{"formula": "S3 Te2 Zn5", "sg": "No. 160", "xc": "GAM", "conduction-band effective mass [m₀]": 0.13}
{"formula": "Ba1 O3 Sr2", "sg": "No. 71", "xc": "DFT (LDA)", "remark": "doubtful", "conduction-band effective mass [m₀]": 0.49}
{"formula": "Cs2CaMgF6", "sg": "Fm-3m", "xc": "r2SCAN+D3(BJ)", "conduction-band effective mass [m₀]": 0.44}
{"formula": "Al1 H1 Na1 Sb1", "sg": "No. 186", "xc": "MN15-L", "conduction-band effective mass [m₀]": 0.32}
{"formula": "Ge2 Pb2 S1 Se1 Te2", "sg": "No. 6", "xc": "DFT (r2SCAN)", "conduction-band effective mass [m₀]": 0.34}
{"formula": "CuAu-ordered GaAlN2", "case": "at 12 GPa", "xc": "DFT (LDA)", "conduction-band effective mass [m₀]": 0.37}
{"formula": "Br3 Cl1 Cs2 Pd1", "sg": "No. 38", "xc": "DFT (r2SCAN)", "remark": "doubtful", "conduction-band effective mass [m₀]": 1.22}
{"formula": "H6 Rb2 Si1", "sg": "No. 225", "xc": "TASK", "conduction-band effective mass [m₀]": 0.47}
{"formula": "Mo2SSeTe2", "sg": "R3m", "xc": "rVV10", "conduction-band effective mass [m₀]": 0.95}
{"formula": "Be1 Mg4 S5", "sg": "No. 119", "xc": "DFT (r2SCAN)", "conduction-band effective mass [m₀]": 0.47}
{"formula": "C4 Cs1 K1 Na2", "sg": "No. 25", "xc": "DFT (r2SCAN)", "conduction-band effective mass [m₀]": 0.98}
{"formula": "Mg2AlGaAs2O2", "sg": "Pc", "xc": "DFT-PBEsol", "conduction-band effective mass [m₀]": 0.17}